compound & space group & theory & hyperbolic bandwidth [eV] & average interband contribution to Im(ε) in the 800–2500 nm range \\
\hline
hexagonal YbCuAl & P-62m, No. 189 & DFT-r2SCAN & 0.00 & 46 \\
orthorhombic CaAg2 & Cmcm, No. 63 & DFT-r2SCAN & 0.00 & 37 \\